According to MACE-MPA-0 (machine-learned potential), substitutional As on the Ge site (As_Ge) (next to 2 Ge, 2 Ni and 4 Pd) in Ge4 Ni1 Pd3 (Pm, No. 6) (1 out of 16) has a substitution energy of 0.17 eV.

At the rev-vdW-DF2 level, Br substituting for Se (site 2 of 2) in Pb8S3Se4Te (P4/mmm) (1 in 8) (remark: doubtful: it includes the strain energy of another functional's geometry) shows a substitution energy of 0.01 eV.

According to HSE06, substitutional Ta on the Nb site (Ta_Nb) (site 1 of 3) in C2 N4 Nb3 Zr3 (P4mm, No. 99) (1 out of 12) (remark: doubtful: it includes the strain energy of another functional's geometry) has a substitution energy of 0.05 eV.

According to MACE-MPA-0+D3(BJ) (machine-learned potential), Ru substituting for W in 2H-WS2 (P63/mmc) (1 in 8) has a substitution energy of 1.58 eV.

At the PBEsol level, Rh substituting for Zn in InGaZnO4 (R3m) (1 in 7) shows a substitution energy of 4.09 eV.

According to revTPSS, substitutional Rh on the Ta site (Rh_Ta) in ferroelectric lithium tantalate (R3c, No. 161) (1 out of 8) (remark: doubtful: it includes the strain energy of another functional's geometry) has a substitution energy of 9.14 eV.

At the MS1 level, substitutional In on the Mg site (In_Mg) (next to 4 Mg and 12 Zn) in Mg3 Ti1 Zn8 (P3m1, No. 156) (1 out of 9) (remark: doubtful: it includes the strain energy of another functional's geometry) shows a substitution energy of 0.45 eV.

According to r2SCAN+SOC, substitutional Sr on the Ru site (Sr_Ru) in Ru1 Sn2 (I4/mcm, No. 140) (1 out of 8) (remark: doubtful: it includes the strain energy of another functional's geometry) has a substitution energy of 0.91 eV.

At the HSE06 level, P substituting for Bi (site 2 of 2) in BaBiO3 (R3) (1 in 8) shows a substitution energy of -3.26 eV.

At the HSE06 level, substitutional Pt on the Co site (Pt_Co) (14-fold site) in Al6 Co5 (C2/m, No. 12) (1 out of 15) shows a substitution energy of -1.31 eV.

According to PBEsol, substitutional Ru on the Ga site (Ru_Ga) (site 2 of 2) in Ca1 Ga4 O7 (C2/c, No. 15) (1 out of 16) has a substitution energy of 5.37 eV.

At the r2SCAN level, substitutional Ru on the Co site (Ru_Co) (site 1 of 5) in Co5 Fe3 (P4mm, No. 99) (1 out of 20) shows a substitution energy of 0.57 eV.

According to r2SCAN, substitutional Sn on the Si site (Sn_Si) (site 3 of 5) in 15R-silicon carbide (1 out of 20) (remark: doubtful) has a substitution energy of 3.25 eV.

According to LDA, substitutional As on the Ti site (As_Ti) in tetragonal lead titanate (P4mm, No. 99) (1 out of 8) (remark: doubtful: it includes the strain energy of another functional's geometry) has a substitution energy of 6.87 eV.

At the MACE-MPA-0 (machine-learned potential) level, substitutional Ru on the Ir site (Ru_Ir) in Ir2 Mn1 V1 (P4/mmm, No. 123) (1 out of 16) shows a substitution energy of 0.68 eV.

At the TM level, substitutional Br on the O site (Br_O) (next to 1 Sn) in Ruddlesden-Popper barium orthostannate (I4/mmm, No. 139) (1 out of 20) (remark: doubtful: it includes the strain energy of another functional's geometry) shows a substitution energy of 3.41 eV.

At the PBEsol level, substitutional Si on the Ir site (Si_Ir) in Ba1 Ir2 (P4332, No. 212) (1 out of 16) shows a substitution energy of -1.19 eV.

At the PBEsol level, substitutional In on the Ga site (In_Ga) (site 1 of 2) in Cu11 Ga3 (Pm, No. 6) (1 out of 6) shows a substitution energy of 0.66 eV.

According to HSE06, Cr substituting for Nb in L12 NbRu3 (Pm-3m) (1 in 8) (remark: doubtful) has a substitution energy of 2.57 eV.

According to PBEsol, substitutional As on the Ni site (As_Ni) (11-fold site) in dinickel germanide (Ni2Ge) (P63/mmc, No. 194) (1 out of 24) (remark: doubtful) has a substitution energy of 2.51 eV.

At the r2SCAN level, substitutional Al on the B site (Al_B) (3-fold site) in B4 Nb3 (C2/m, No. 12) (1 out of 20) shows a substitution energy of 3.33 eV.

According to PBEsol, Lu substituting for Y (next to 6 Zn) in YZnSn (P63/mmc) (1 in 12) has a substitution energy of 0.37 eV.

According to r2SCAN, substitutional Sb on the Se site (Sb_Se) (site 4 of 5) in Hf1 Pt3 Se5 Te3 (P3m1, No. 156) (1 out of 15) (remark: doubtful: it includes the strain energy of another functional's geometry) has a substitution energy of 0.08 eV.

At the HSE06+D3(BJ) level, substitutional P on the Se site (P_Se) (site 3 of 4) in ordered SnS1.2Se0.8 (Cm, No. 8) (1 out of 8) (remark: doubtful: it includes the strain energy of another functional's geometry) shows a substitution energy of 2.16 eV.